{"compound": "LaF₃(0001)", "system": "reaction La* + 3 F* + 2 CH4(g) → La vacancy + LaF(CH3)2(g) + 2 HF(g) at a top La atom (originally bonded to 9 F), surface unit cell of 1.33 nm²", "method": "HSE06-D3(BJ)//r2SCAN+rVV10", "remark": "r2SCAN+rVV10 missed its lab check on which materials etch", "overall reaction energy per atom removed [eV]": 11.36}
{"compound": "LiF(100)", "system": "reaction Li* + F* + 2 NH3(g) → Li vacancy + LiF(NH3)2(g) at a top Li atom (originally bonded to 5 F), surface unit cell of 1.18 nm²", "method": "r2SCAN+rVV10", "remark": "not checked against measurements", "overall reaction energy per atom removed [eV]": 2.52}
{"compound": "fluorinated β-phase Ga₂O₃(010) with 11.6 F per square nanometre", "system": "reaction Ga* + 3 F* + 2 CH3SH(g) → Ga vacancy + GaF(SCH3)2(g) + 2 HF(g) at a top Ga atom (originally bonded to 3 F and 2 O), surface unit cell of 1.37 nm²", "method": "RPBE//r2SCAN+rVV10", "remark": "r2SCAN+rVV10 missed its lab check on which materials etch; the surface is metastable, as it has a lower form", "overall reaction energy per atom removed [eV]": 1.86}
{"compound": "CuCl(s)", "space_group": "F-43m", "system": "etch reaction CuCl(s) + 2 CNCH3(g) → CuCl(CNCH3)2(g)", "method": "HSE06-D3(BJ)//r2SCAN+rVV10", "remark": "only r2SCAN+rVV10 has a lab check's verdict", "overall reaction energy per atom removed [eV]": -0.29}
{"compound": "CoCl₂(s)", "space_group": "R-3m", "system": "etch reaction CoCl2(s) + THF(g) → CoCl2(THF)(g)", "method": "ωB97M-V//r2SCAN+rVV10", "remark": "only r2SCAN+rVV10 has a lab check's verdict", "overall reaction energy per atom removed [eV]": 1.35}
{"compound": "bulk NiCl2", "space_group": "R-3m", "system": "etch reaction NiCl2(s) + HBr(g) → NiClBr(g) + HCl(g)", "method": "rev-vdW-DF2//r2SCAN+rVV10", "remark": "only r2SCAN+rVV10 has a lab check's verdict", "overall reaction energy per atom removed [eV]": 1.87}
{"compound": "YF₃(010)", "system": "reaction Y* + 3 F* + 3 Al(CH3)3(g) → Y vacancy + Y(CH3)3(g) + 3 AlF(CH3)2(g) at a top Y atom (originally bonded to 8 F), surface unit cell of 1.66 nm²", "method": "HSE06-D3(BJ)//r2SCAN+rVV10", "remark": "r2SCAN+rVV10 missed its lab check on which materials etch", "overall reaction energy per atom removed [eV]": 7.82}
{"compound": "β-ZrF₄(100) bearing one additional ZrF₄ unit", "system": "reaction Zr* + 4 F* + Zn(C2H5)2(g) → ZrF3(C2H5)(g) + ZnF(C2H5)(g) at the added Zr atom (originally bonded to 6 F), surface unit cell of 1.54 nm²", "method": "rev-vdW-DF2//r2SCAN+rVV10", "remark": "r2SCAN+rVV10 missed its lab check on which materials etch", "overall reaction energy per atom removed [eV]": 2.45}
{"compound": "bare Cr2O3(01-12)", "system": "reaction Cr* + 3 Hacac(g) → Cr vacancy holding 3 H + Cr(acac)3(g) at a top Cr atom (originally bonded to 5 O), 1.32 nm² cell", "method": "r2SCAN+rVV10", "remark": "this method missed its lab check on which materials etch", "overall reaction energy per atom removed [eV]": -2.28}
{"compound": "F-terminated α-Al₂O₃(0001) (10.2 F/nm²)", "system": "reaction Al* + 3 F* + 2 Hhfac(g) → Al vacancy + AlF(hfac)2(g) + 2 HF(g) at a top Al atom (originally bonded to 3 F and 3 O), 1.37 nm² supercell with the surface rebuilt", "method": "rev-vdW-DF2//r2SCAN+rVV10", "remark": "r2SCAN+rVV10 missed its lab check on which materials etch; the starting site has a lower form; the surface has many rebuilt forms, and lower ones may exist", "overall reaction energy per atom removed [eV]": 3.20}
{"compound": "GaF₃(s)", "space_group": "R-3c", "system": "etch reaction GaF3(s) + 3 CH3OH(g) → Ga(OCH3)3(g) + 3 HF(g)", "method": "r2SCAN+rVV10", "overall reaction energy per atom removed [eV]": 3.74}
{"compound": "HfF₄ in the amorphous phase", "system": "reaction Hf* + 4 F* + 2 H2(g) → Hf vacancy + HfH2F2(g) + 2 HF(g) at a top Hf atom (originally bonded to 6 F), surface unit cell of 1.39 nm²", "method": "HSE06-D3(BJ)//r2SCAN+rVV10", "remark": "r2SCAN+rVV10 missed its lab check on which materials etch; one site of one small amorphous model", "overall reaction energy per atom removed [eV]": 6.83}